Computed values

According to B2GP-PLYP-D3(BJ)//ωB97X-D3(BJ), the gas-phase dissociation BF(NH2)2 → B(NH2)2 + F (remark: not checked against measurements) has a bond dissociation energy at 0 K of 7.16 eV.